DFT results

the gas-phase dissociation Nb(SH)5⁻ → Nb(SH)4⁻ + SH by ωB97M-V//ωB97X-D3(BJ) (remark: not checked against measurements; far from the other functionals; a ground state's spin is unsure) → dissociation energy at 0 K 3.04 eV
mixed H/F-terminated Si(110), made from the one-H-per-top-Si-atom surface by replacing 0.8 H per nm² with F, 1.25 nm² supercell by r2SCAN+rVV10 → number of broken back bonds in the cell 0.0
phosphosilicate glass with one P to eight Si (modelled as Si32P4O74), one HF molecule, at one cell's bottleneck, in a ring of 7 Si and 7 O atoms, centred 2.52 Å from the nearest atom of the undisturbed glass, closest contact H to O 1.80 Å by transition-state theory on r2SCAN+rVV10 (remark: not checked against measurements; the glass is a bond-switching model; may hold only below about 10^-1 Pa; uncertain by an order of magnitude or more; a real film may be far more permeable) → log10 of the permeability in mol/(m s Pa) (that cell's, dilute gas, 25 °C) -10.9
low-density non-crystalline InGaZnO4 (mass density 5.24 g/cm³), O atom (bonded to 2 In and 1 Ga at 1.83 to 2.19 Å), quenched structure 1, no defects by r2SCAN with semicore states (remark: such values missed their lab check; a learned potential made the glass) → quadrupole coupling C_Q of ¹⁷O 5.04 MHz
wurtzite AlN alloyed with Mg at 4.17% of the metal sites and O at 4.17% of the non-metal sites, stress-free, single Al46Mg2N46O2 special quasirandom structure, lowest-barrier path found without constraints for polarization reversal in 48 formula units by HSE06 on r2SCAN+rVV10 geometries → calculated band gap (at the transition state) 4.73 eV
gas-phase reaction MoF4 + NH3 → MoF3(NH2) + HF by transition-state theory on ωB97M-V//PBE0-D3(BJ) (remark: not checked against measurements; the saddle lies below the separated products; the barrier from the reactants' complex may be much higher) → log10 of the rate per molecule in s⁻¹ under 100 Pa of the co-reactant (200 °C) 0.7, log10 of the rate per molecule in s⁻¹ under 100 Pa of the co-reactant (300 °C) 1.2, log10 of the rate per molecule in s⁻¹ under 100 Pa of the co-reactant (400 °C) 1.5
aqueous conversion of [Nb(O2)2(OH)(H2O)3] (distorted dodecahedral, singlet, ligand bound by 4 O) to [Nb(HO2)(O2)(OH)2(H2O)2] (pentagonal bipyramidal, singlet, ligand bound by 3 O, protonated at O), balanced by liquid water; ligand, in any protonation state: peroxide by LC-ωPBE-D3(BJ)/SMD//B3LYP-D4 with no outer waters (remark: not checked against measurements) → standard Gibbs energy change at 25 °C 16.8 kJ/mol
Ca2Pd2Ag (space group Immm), r2SCAN structure, axes a < b < c by r2SCAN meta-GGA → ballistic conductance per area (across the (111) plane) 0.456 ×10¹⁵ S/m²
bcc Mo bicrystal with S at its Σ3 (110) twist boundary, 0.84 nm² per solute atom by DFT (PBEsol) (remark: the same calculation in r2SCAN missed its lab check) → segregation energy from a substitutional site in bulk Mo (negative if bound) (most stable site) -0.53 eV
a-HfO2 (6.7 OH/nm²), reaction C3H9Si* + H2O → C3H10OSi + H* at a full inhibitor layer of chlorotrimethylsilane (bound by SiMe3Cl + H* → SiC3H9* + HCl; 2.5 per nm²), surface cell area 1.19 nm² by r2SCAN+rVV10 (remark: one patch of a glass that a learned potential made) → Bader charge of the reacting Si atom at the transition state 3.04 e, Bader charge of the reacting H atom at the transition state 0.63 e
gaseous TiHCl, name: chlorohydridotitanium by ωB97X-D3(BJ) → zero-point energy 0.145 eV
dissociative (e,2e) ionization of gas-phase Co(SiCl3)(CO)3 to CO⁺ and neutral Co(SiCl3)(CO)2 by ωB97M-V//ωB97X-D3(BJ) (remark: not checked against measurements; the double hybrid and the other functionals disagree; a ground state's spin is unsure) → thermochemical threshold energy at 0 K 15.26 eV
the reaction CH3CH(CH3)OH* → CH3CH(CH2)OH* + H* on W(110) by RPBE//rev-vdW-DF2 (remark: not checked against measurements) → reaction energy (each species adsorbed separately) -0.25 eV
gaseous GeMe3(SiMe3), name: trimethyl(trimethylsilyl)germane by ωB97M-V//ωB97X-D3(BJ) (remark: not checked against measurements) → vertical ionization energy 8.60 eV, adiabatic ionization energy 7.75 eV
a-SiO2 (4.1 OH/nm²), RuO4 adsorbed on a full inhibitor layer of butylphosphonic acid (bound by BuPO3H2 + OH* → PC4H10O3* + H2O; 3.4 per nm²), less one molecule per cell,, surface cell area 1.45 nm² by r2SCAN+rVV10 (remark: not checked against measurements; one patch of a glass that a learned potential made; the slab has a lower form) → molecular adsorption energy (negative if bound) -0.65 eV
substitutional nitrogen impurity (N_O) in an amorphous oxide of Ga and Zn in the atomic ratio 1:2, O site, d(O–Zn) = 1.95, 1.97, 2.00, 2.02 Å in the pristine structure by HSE06 hybrid DFT (remark: a learned potential made the glass; not checked against measurements, and a related check on crystals missed; one site in one model) → reaction energy of filling the O vacancy (negative if favourable) (from ½N2, charge 0 when empty and -1 when filled, Fermi level at the conduction band minimum) -0.01 eV, reaction energy of filling the O vacancy (negative if favourable) (from ½N2, charge +2 when empty and -1 when filled, Fermi level at the conduction band minimum) -0.49 eV
decomposition TiBr2* → TiBr* + Br* over Al-terminated γ-TiAl(110) by rev-vdW-DF2 → Ti-Br distance in the transition state (breaking bond) 4.21 Å, magnitude of the transition state's imaginary frequency (rigid slab) 23 cm-1, net Bader charge on the adsorbate in the transition state -0.69 e, zero-point correction to the forward barrier -0.01 eV
gas-phase dissociative electron attachment e⁻ + ScMe2(OH) → ScMe2 + OH⁻ by ωB97M-V//ωB97X-D3(BJ) (remark: not checked against measurements) → thermochemical threshold energy at 0 K 3.81 eV
wurtzite GaN with Be on 12.5% of the cation sites and compensating vacancies on 4.17% of the N sites, fully relaxed, single Ga42Be6N46 SQS by DFT-LDA (remark: not checked against measurements) → static permittivity perpendicular to c (at fixed strain) 9.51, static permittivity along c (at fixed strain) 10.40
N(CH3)2 ligand loss, Al(N(CH3)2)F2* → AlF2* + N(CH3)2*, on the Al/Co-terminated (110) face of CoAl by RPBE//rev-vdW-DF2 (remark: this method puts whole depositions too far uphill) → reaction energy (each species adsorbed separately) 0.38 eV
orthorhombic (Pca2_1) ZrO2(111) ferroelectric capacitor with Mo-terminated MoN(0001) electrodes at zero bias, 6-cation-layer film, MoN (NiAs structure) strained to the film lattice, abrupt monodomain model, polarization referenced to the cubic fluorite phase and pointing from the first layer to the last by r2SCAN+rVV10 (remark: not checked against measurements; the film became distorted at an interface) → mean cation Bader charge in cation plane 1 2.51 e, mean cation Bader charge in cation plane 2 2.68 e, mean cation Bader charge in cation plane 3 2.68 e, mean cation Bader charge in cation plane 4 2.68 e, mean cation Bader charge in cation plane 5 2.68 e, mean cation Bader charge in cation plane 6 2.39 e
gaseous dicobalt octacarbonyl (Co2(CO)8), C atom (bonded to O and 2 Co; one of 8 alike), free gas-phase molecule by PBEsol ΔSCF on r2SCAN+rVV10 geometries → core-level C 1s binding energy (from the vacuum level, calibrated to one measured line) 293.40 eV, core-level C 1s binding-energy shift (relative to C bonded to 4 H in gaseous CH4) 2.56 eV
a-Al2O3 (7.2 OH/nm²), reaction O-H* + Ti(NMe2)4 → O-Ti(NMe2)3* + HNMe2 (Ti(NMe2)4 = tetrakis(dimethylamido)titanium), surface cell area 1.11 nm² by HSE06-D3(BJ)//r2SCAN+rVV10 (remark: not checked against measurements; one patch of a glass that a learned potential made; other bonds change too; the gaseous product is hardly bound there; the slab has a lower form) → reaction energy (from the separated reactants to the adsorbed products) -1.47 eV
the Σ27 (115)[1-10] symmetric tilt grain boundary in fcc Al by DFT (PBEsol) (remark: not checked against measurements) → work of separation 1.84 J/m²
amorphous oxide of In and Zn in the atomic ratio 1:1, O atom (bonded to 2 In and 2 Zn at 1.94 to 2.25 Å), quenched structure 2, no defects by r2SCAN meta-GGA (remark: such values missed their lab check; a learned potential made the glass) → quadrupole coupling C_Q of ¹⁷O 1.21 MHz, field-gradient asymmetry η 0.83
pristine NiSi(010) in the Pnma setting with b as the smallest lattice parameter, Cl atom (bonded to Si of the surface; one of 2 alike) of reacted Cl2 (split into 2 × Cl (on Si)), θ = 0.89 nm⁻² by r2SCAN+rVV10 (remark: the thin slab distorts; the surface is metastable, as it has a lower form; other products may be lower) → bond length Cl-Si (to the surface) 2.09 Å, height above the adsorbate-free surface's top heavy atom 2.1 Å
wurtzite ZnO with 41.7% Mg on the cation sublattice, zero stress, one Zn28Mg20O48 SQS supercell, coherent switching path through the planar layered-hexagonal structure by r2SCAN meta-GGA → spontaneous polarization (half the charge switched along c) 81.3 μC/cm²
the second transition state in the aqueous cleavage of the Si-N bond of Si(OH)3-NHBH2 (a cluster model of SiBN) by OH⁻, 3 further explicit waters, etchant at 1 mol/L, associative path; at this point: Si-N breaks and H transfer by ωB97M-V/SMD//B3LYP-D4 → Si-N Wiberg bond order (bond to the leaving group) 0.17, intrinsic atomic orbital charge on the central Si 1.90 e, intrinsic atomic orbital charge on the leaving N -0.95 e
gas-phase reaction Pt(MeCp)Me3 + H2 → Pt(MeCp)HMe2 + CH4 by transition-state theory on ωB97M(2)//PBE0-D3(BJ) (remark: not checked against measurements; oxidative addition wasn't searched) → log10 of the rate per molecule in s⁻¹ under 100 Pa of the co-reactant (200 °C) -17.5, log10 of the rate per molecule in s⁻¹ under 100 Pa of the co-reactant (300 °C) -13.7, log10 of the rate per molecule in s⁻¹ under 100 Pa of the co-reactant (400 °C) -11.1
H⁺ release from [Fe(C3H4N2)(H2O)5]³⁺ to form [Fe(C3H4N2)(OH)(H2O)4]²⁺ in aqueous solution, ligand, in any protonation state: imidazole by ωB97M-V/C-PCM//B3LYP-D4 with no outer waters and a literature proton hydration energy (remark: the same calculation in ωB97M-V/SMD missed its lab check) → pKa at 25 °C -13.4
platinum (111) surface, bare before adsorption, with 7.5 × 10¹⁴ Br atoms/cm² adsorbed, removal of one surface atom as PtBr4(g), 0.80 nm² supercell by RPBE//r2SCAN+rVV10 (remark: not checked against measurements; a rebuilt layer, which a real surface needn't reach; an upper bound) → removal energy (at the easiest site found, with any ligands taken from the surface) 2.47 eV
pristine Ir(111), reaction Ru(tmm)(CO)3 → C7H5O3Ru* + H* (by C-H scission; Ru(tmm)(CO)3 = tricarbonyl(trimethylenemethane)ruthenium), surface cell area 1.02 nm² by r2SCAN+rVV10 (remark: this method missed its lab check on barriers; the adsorbed molecule has a nearly broken bond) → activation barrier (from the adsorbed state) 0.63 eV